{"compound": "Mg2Cd3Se5", "space_group": "I-4m2", "system": "Co on Mg's site, in the growth that favours it most", "method": "r2SCAN+rVV10 with HSE06 band edges", "formation energy (E_F = E_g/2) [eV]": 0.18}